Simulation summary

When HgTe (F-43m) at ambient pressure is measured, the refractive index is 3.7. r2SCAN gives HgTe (mercury(II) telluride) (space group P63/mmc, no. 194) (at p = 4 GPa) a n(589 nm) of 3.344, a n(193 nm) of 1.167 and an imaginary part of the refractive index at 193 nm of 1.707.

r2SCAN predicts that Cu3Mg (space group Pmmn, no. 59) (remark: doubtful) has a n(589 nm) of 0.936.

PBEsol gives IrMo3V4 (space group P4/mmm, no. 123) (remark: doubtful: two programs disagree under PBEsol) a n(589 nm) of 3.204, an imaginary part of the refractive index at 589 nm of 3.845 and an imaginary part of the refractive index at 193 nm of 2.545.

r2SCAN predicts that Hf5Si3 (space group P63/mcm) (remark: doubtful: two programs disagree under PBEsol) has a n(589 nm) of 3.660 and an imaginary part of the refractive index at 589 nm of 3.125.

M08-SO gives CdPb3Se4 (space group Amm2, no. 38) (at p = 4 GPa) (remark: doubtful) a n(589 nm) of 3.496 and an imaginary part of the refractive index at 589 nm of 0.000.

r2SCAN predicts that MgAg3 (space group Pmmn) (remark: doubtful) has a n(589 nm) of 0.579.

mBEEF predicts that AlBiSe (space group Pnma) (remark: doubtful) has a n(589 nm) of 3.685 and an imaginary part of the refractive index at 589 nm of 0.407.

r2SCAN gives Au6PdMg (space group I4/mmm, no. 139) (remark: doubtful: two programs disagree under PBEsol) a n(589 nm) of 1.645 and a n(193 nm) of 1.391.

PBEsol gives Pd3C (space group P6322, no. 182) (remark: doubtful: two programs disagree under PBEsol) a n(589 nm) of 2.574 and a n(193 nm) of 1.540.

PBEsol gives MgHf4Co5 (space group P4/mmm) (remark: doubtful: two programs disagree under PBEsol) a n(589 nm) of 3.396, an imaginary part of the refractive index at 589 nm of 3.022, a n(193 nm) of 1.439 and an imaginary part of the refractive index at 193 nm of 2.668.

HSE06 gives In2Ba3O6 (space group I4/mmm, no. 139) (-2.4% (001) biaxial strain, out-of-plane dimension fixed) a n(589 nm) of 2.016, an imaginary part of the refractive index at 589 nm of 0.000, a n(193 nm) of 2.247 and an imaginary part of the refractive index at 193 nm of 0.344.

r2SCAN gives RuNb3 (space group Pm-3n, no. 223) (remark: doubtful: two programs disagree under PBEsol) a n(589 nm) of 4.255.

LDA gives W2V (space group P21/m, no. 11) (remark: doubtful) a n(589 nm) of 3.679.

PBEsol gives Ru6TiScB (space group P42/mmc, no. 131) (remark: doubtful: two programs disagree under PBEsol) a n(589 nm) of 3.738.

r2SCAN predicts that Sr2Mg2SiGe (space group Pmc21) (remark: doubtful) has a n(589 nm) of 4.726.

r2SCAN gives V2MoBaO8 (space group P-3m1, no. 164) a n(589 nm) of 1.684 and a n(193 nm) of 1.708.

PBEsol gives RbKAg2Cl6 (space group P-1) (at 8 GPa) a n(589 nm) of 1.004, an imaginary part of the refractive index at 589 nm of 0.739, a n(193 nm) of 2.194 and an imaginary part of the refractive index at 193 nm of 0.614.

TM gives Co2PdCuO4 (space group P2/m, no. 10) (remark: doubtful) a n(589 nm) of 2.961.

r2SCAN predicts that Bi2MgO6 (space group C2/m, no. 12) (remark: doubtful: two programs disagree under PBEsol) has a n(589 nm) of 2.516 and an imaginary part of the refractive index at 193 nm of 0.605.

r2SCAN predicts that ZrVCN (space group P4mm, no. 99) has a n(589 nm) of 2.643, a n(193 nm) of 1.962 and an imaginary part of the refractive index at 193 nm of 1.813.

PBEsol predicts that LaTeO (space group Cmce, no. 64) (remark: doubtful) has a n(589 nm) of 2.736 and an imaginary part of the refractive index at 589 nm of 1.934.

TASK predicts that SnPbSeTe (space group P4/nmm) (-1.5% biaxial strain in the (001) plane) (remark: doubtful) has a n(589 nm) of 4.062 and an imaginary part of the refractive index at 589 nm of 3.068.

r2SCAN predicts that NbNiO3 (space group R-3c, no. 167) has a n(589 nm) of 2.112 and a n(193 nm) of 1.841.

PBEsol predicts that GaAlAu10Sr2 (space group P-4m2, no. 115) (remark: doubtful) has a n(589 nm) of 2.348, an imaginary part of the refractive index at 589 nm of 3.776 and a n(193 nm) of 1.341.

PBEsol predicts that CuYO3 (space group R-3c, no. 167) has a n(589 nm) of 1.936, a n(193 nm) of 2.703 and an imaginary part of the refractive index at 193 nm of 0.934.

r2SCAN gives CdHf4C2As (space group P-6m2, no. 187) (remark: doubtful) a n(589 nm) of 2.910.

PBEsol gives Ga2PdCo2IrMn2 (space group P-4m2, no. 115) (remark: doubtful: two programs disagree under PBEsol) a n(589 nm) of 3.449 and an imaginary part of the refractive index at 589 nm of 3.002.

revTPSS gives Y3Mg2 (space group P4/mmm, no. 123) (at p = 6 GPa) (remark: doubtful) a n(589 nm) of 2.864 and a n(193 nm) of 1.220.

r2SCAN predicts that Sn2Cd2STe3 (space group P4mm, no. 99) (remark: doubtful: two programs disagree under PBEsol) has a n(589 nm) of 4.237.

r2SCAN gives Ni2SrBa3As2O12 (space group P-4m2, no. 115) (remark: doubtful: a missing or small moment may come from starting with too little spin, or none) a n(589 nm) of 1.227, an imaginary part of the refractive index at 589 nm of 1.949, a n(193 nm) of 1.855 and an imaginary part of the refractive index at 193 nm of 0.149.

MS2 predicts that In3AuZr2 (space group R-3m, no. 166) (remark: doubtful) has a n(589 nm) of 3.411.

PBEsol predicts that ReFe4Co4Ni (space group P4mm) (remark: doubtful) has a n(589 nm) of 3.563, an imaginary part of the refractive index at 589 nm of 4.294 and an imaginary part of the refractive index at 193 nm of 1.889.